Computed values

When F incorporated on the O sublattice neighboring Sc incorporated on the Mg sublattice (FO–ScMg) in Mg1 O1 (charge +1, spin 1/2, about C2v symmetry, nucleus: Sc with 5 O at 2.12 to 2.20 Å and 1 F at 2.26 Å, part of the defect and with the most spin) is calculated with PBEsol on HSE06 geometries (remark: transition-metal guests' couplings missed their lab check; the orbital term is left out, and may be large), the isotropic component of the ⁴⁵Sc hyperfine interaction is -32.2 MHz and the anisotropic hyperfine constant b of ⁴⁵Sc (A∥ = a + 2b) is -28.0 MHz.